DFT results

Q: What does r2SCAN+rVV10 give for nitrogen-deficient layered hexagonal Al0.67Sc0.33N (no buckling allowed) with Ca at a cation fraction of 12.5% compensated by vacancies at 4.17% of the nitrogen positions (fully relaxed Al26Sc16Ca6N46 supercell, one special quasi-random structure) (remark: not checked against measurements)?
A: The a-axis lattice parameter is 3.506 Å and the c-axis lattice parameter is 4.403 Å.

Q: What does ωB97X-D3(BJ) give for gaseous MoO2Cl(OH) (name: chloro(hydroxo)dioxomolybdenum)?
A: The stockholder (Hirshfeld) charge on Mo is 0.96 e, the Hirshfeld charge on each terminal O atom bonded to the central Mo is -0.33 e, the stockholder (Hirshfeld) charge on Cl is -0.17 e and the Hirshfeld charge of the hydroxo ligand is -0.13 e.

Q: What does GGA-PBEsol give for Ca-substituted perovskite BaTiO3 (5 Ca on Ba sites per 8 formula units) (one quasi-random cell, stress-free, space group Pmm2, pseudocubic axes a ≤ b ≤ c, single domain at 0 K and fixed strain) (remark: the same calculation in r2SCAN+rVV10 missed its lab check; the perovskite cell's tilts and polarity may come from its cation order; the cell is polar, so this may be a frozen ferroelectric's response)?
A: The dielectric constant along a between fields of ±1 MV/cm is 134, the change in a-axis polarization from 0 to 1 MV/cm is 11.76 μC/cm2 and the dielectric energy density under a field of 1 MV/cm applied along a is 5.24 J/cm³.

Task: estimate the scalar-relativistic r2SCAN result for an isolated pair of neutral Al and Ga atoms (lowest electronic state found, spin-unrestricted).
Answer: ⟨S^2⟩ at 1.8 Å separation 2.04, ⟨S^2⟩ at 2 Å separation 2.03 and ⟨S^2⟩ at 2.2 Å separation 2.02